[rev-vdW-DF2] OH-terminated α-cristobalite SiO₂(101) with 4.9 single Si-OH groups per nm², band of the O-H stretch of OH bonded to Si (one mode per cell) at the reacting site before the step O-SiMe3* + InMe3 → O-InMe2* + SiMe4 (earlier: SiMe3(NMe2) binds at O-H and loses NMe2 as HNMe2), cell area 1.6 nm²: average length of the stretching bonds = 0.974 Å